DFT results

parallel bilayer of BN with its upper layer shifted 5/12 of the cell's long diagonal from Ab Ab stacking, under a vertical pressure of 4 GPa, sites lettered from the bottom, anions in capitals, Ab Bc is at 1/3
functional: r2SCAN+rVV10
remark: not checked against measurements
energy (enthalpy) relative to Ab Bc stacking: 5.08 meV per unit cell
distance from the top atomic plane of the lower layer to the bottom atomic plane of the upper layer: 3.067 Å
out-of-plane potential difference (top minus bottom, in vacuum): 146.6 mV